[r²SCAN molecular dynamics] Si(100)-(2×1), with one H on each dimer atom, after adding 2.5 HCl per nm², one impact of a neutral 25 eV Ar atom, incident along the normal, on a line that passes 0.89 Å from H 0.8 Å below the top and 0.40 Å from Si 2.1 Å below the top, slab at 0 K, depths below the host's highest atom, negative above it (remark: one trajectory, not a mean): projectile KE after 35.1 fs = 4.19 eV, projectile KE after 56.8 fs = 1.02 eV, projectile KE after 131.9 fs = 0.29 eV, projectile KE after 209.3 fs = 0.76 eV, projectile KE after 296.5 fs = 0.95 eV, projectile KE after 353.7 fs = 0.96 eV